* Pt₆GeSi₂ (#174): GGA-PBEsol calculated band-gap energy 0.00 eV